Calculated properties

formula	symmetry	method	result
Zn₂MgLaSi₂	P3̄m1	DFT (r2SCAN)	principal EFG component V_zz at the La site -0.77 ×10²¹ V/m²; η_Q(La) 0.00; La quadrupolar coupling constant C_Q (absolute value) 3.83 MHz; frequency of the uppermost La NQR line 0.821 MHz; principal EFG component V_zz at the Mg site -0.36 ×10²¹ V/m²; η_Q(Mg) 0.00
C₂₀H₁₄CuO₁₀	P1̄	hybrid DFT (HSE06)	largest magnitude of the magnetisation integrated over one Cu-centred atomic sphere 0.79 μB
Pt2InBi	P-6m2	DFT (r2SCAN)	calculated band-gap energy 0.00 eV
ZrTlS₂Cl	P2₁/m	r2SCAN+rVV10	energy above hull (E_hull) 5 meV per atom; cohesive energy 4.72 eV atom⁻¹; mass density 5.04 g/cm^3; heat of formation with spin-orbit effects included -1.525 eV atom⁻¹
AlNb₂Ta₈	P1̄	DFT (r2SCAN)	elastic constant C11 271 GPa; elastic constant C12 143 GPa; elastic constant C13 138 GPa; elastic constant C22 269 GPa; elastic constant C23 159 GPa; elastic constant C33 268 GPa
NpMgEu₂O₆	P1̄	DFT (r2SCAN)	calculated band-gap energy 0.00 eV
Ca4SbNTe	Cmcm	r2SCAN+rVV10	B/G ratio 1.50; speed of sound (longitudinal) 5.02 km/s; v_t 2.99 km/s; average elastic wave velocity v_m 3.31 km/s; T_Debye 333 K; glass limit of κ_lat 0.70 W/(m K)
AlFe₂Zr₆	Immm	DFT (r2SCAN)	shortest Fe–Fe bond length 2.34 Å; minimum Zr–Fe interatomic distance 2.61 Å; minimum Fe–Al interatomic distance 2.82 Å; minimum Zr–Al interatomic distance 2.91 Å
RbK2MnCl6	P21/c	r2SCAN+U+rVV10	K quadrupolar coupling constant C_Q (absolute value) 1.68 MHz; frequency of the uppermost K NQR line 0.932 MHz; principal EFG component V_zz at the Mn site -4.68 ×10²¹ V/m²; η_Q(Mn) 0.20; Mn quadrupolar coupling constant C_Q (absolute value) 37.3 MHz; frequency of the uppermost Mn NQR line 11.1 MHz
Be₂Li₂RbF₇	P2₁/c	DFT (r2SCAN)	formation energy per atom -3.37 eV atom⁻¹
Ga₄PtY	Cmcm	DFT (r2SCAN)	Y 4d partial density of states at the Fermi level per eV per Y atom 0.40; Pt 5d partial density of states at the Fermi level per eV per Pt atom 0.15; Ga 4s partial density of states at the Fermi level per eV per Ga atom 0.043; Ga 4p partial density of states at the Fermi level per eV per Ga atom 0.19
magnesium hexafluoroantimonate	P1̄	r2SCAN+rVV10	hole effective mass at 8° from the b axis 10 m₀; effective hole mass along a direction tilted 12° from the normal to the b–c plane 21 m₀
La₂ONCl	C2/m	hybrid DFT (HSE06)	calculated band-gap energy 3.21 eV
Mn₆La₄O₁₉	I23	r2SCAN+U	average Bader charge of La 2.24 e; average Bader charge of Mn 2.01 e; average Bader charge of O -1.11 e
C₇H₉FO₃	P2₁2₁2₁	r2SCAN+rVV10	energy above hull (E_hull) 240 meV per atom; cohesive energy 4.67 eV atom⁻¹; mass density 1.48 g/cm^3
Th₂MnN₃	Immm	DFT (r2SCAN)	ω_p 2.42 eV; v_F,rms 3.61 ×10⁵ m/s; bulk resistivity × electron mean free path 33.3 ×10⁻¹⁶ Ω m²; minimum plasma frequency 0.90 eV; ħω_p (max) 2.96 eV; resistivity × MFP along the best axis 21.1 ×10⁻¹⁶ Ω m²
NpScO₃	Pnma	DFT (r2SCAN)	formation energy per atom -3.67 eV atom⁻¹
C₈H₂₄AsInSi₂	P1̄	r2SCAN+rVV10	formation energy per atom -0.19 eV atom⁻¹
MoTaRa₂O₆	Fm3̄m	r2SCAN+U	electron effective mass for density of states calculations 1.6 m₀; CB effective density of states at 300 K 5e+19 cm⁻³; energy offset of the next same-spin conduction band 0.70 eV; hole effective mass 1.8 m₀; hole DOS mass m_dh 3.2 m₀; effective density of states in the valence band at 300 K 1.5e+20 cm⁻³
BiPt₅Mn	P4/mmm	DFT (r2SCAN)	imaginary part of the interband dielectric function at 3 eV 14; imaginary part of the interband dielectric function at 5 eV 5.9
Bi₃Sn₂Ba₃	C2/m	r2SCAN+rVV10	shortest Sn–Sn bond length 2.96 Å; minimum Sn–Bi interatomic distance 2.99 Å; shortest Bi–Bi bond length 3.45 Å; minimum Ba–Sn interatomic distance 3.53 Å; minimum Ba–Bi interatomic distance 3.55 Å
WHfScO₆	P4₂nm	r2SCAN+U	maximum spin moment within an atomic sphere 0.45 μB; energy of the lowest competing magnetic order relative to the lowest altermagnetic order -2.9 meV per magnetic atom
Bi(BF4)3	P63/m	DFT (r2SCAN)	energy above hull (E_hull) 0.0 meV per atom; cohesive energy 4.90 eV atom⁻¹; mass density 3.91 g/cm^3; heat of formation with spin-orbit effects included -2.892 eV atom⁻¹
AgGeF5	C2/c	DFT (r2SCAN)	fluorine 2p occupation number per atom 5.6; centre of gravity of the occupied F 2p states with respect to the top of the valence band -4.32 eV
CmSI	R3̄m	r2SCAN+rVV10	principal EFG component V_zz at the S site -0.70 ×10²¹ V/m²; η_Q(S) 0.00; S quadrupolar coupling constant C_Q (absolute value) 1.17 MHz; frequency of the uppermost S NQR line 0.585 MHz; principal EFG component V_zz at the I site -2.45 ×10²¹ V/m²; η_Q(I) 0.11
Sc2Se	Pnma	DFT (r2SCAN)	V/N 20.5 Å3/atom
Sn₂Ga₂Y₃	Immm	DFT (r2SCAN)	average Bader charge of Y 1.55 e; average Bader charge of Ga -0.89 e; average Bader charge of Sn -1.43 e
niobium pentafluoride	Pmc2₁	r2SCAN+rVV10	calculated band-gap energy 5.64 eV
Al₃Ni₂Fe	P4/mmm	DFT (r2SCAN)	V/N 11.8 Å3/atom
langasite-type BNGS	-	GW (G0W0@r2SCAN)	calculated minimum direct band gap 6.03 eV; VBM quasiparticle weight Z 0.77; spectral weight of the quasiparticle peak at the CBM 0.81; calculated band gap including spin-orbit coupling 5.94 eV; calculated lowest direct energy gap with spin–orbit effects 6.03 eV
InZnZrSc	Pmmm	DFT (r2SCAN)	ω_p 3.83 eV; v_F,rms 5.19 ×10⁵ m/s; bulk resistivity × electron mean free path 18.2 ×10⁻¹⁶ Ω m²; minimum plasma frequency 1.99 eV; ħω_p (max) 4.48 eV; resistivity × MFP along the best axis 13.4 ×10⁻¹⁶ Ω m²
CoCr₂Ti₃P₆O₂₄	P1	r2SCAN+U	mean Co Bader volume 8.9 Å^3; mean Cr Bader volume 11.9 Å^3; mean Ti Bader volume 6.9 Å^3; mean P Bader volume 2.8 Å^3; mean O Bader volume 15.3 Å^3